First-principles data

- initially adsorbate-free NiAl(110) slab with Cl added at an areal density of 8.7 nm⁻², recoil ejection of Cl from the surface, kick along the outward normal to the Cl atom, which has 1 Cl-Ni and 2 Cl-Al bonds to the surface and is outermost, 0.92 nm² cell at 0 K: r²SCAN length of its Cl-Ni bond to the surface (before the kick) 2.35 Å, mean length of its Cl-Al bonds to the surface (before the kick) 2.48 Å, Bader charge of the kicked Cl (before the kick) -0.75 e, mean Bader charge of the Al bonded to it (before the kick) 1.94 e, mean Bader charge of the Ni bonded to it (before the kick) -1.48 e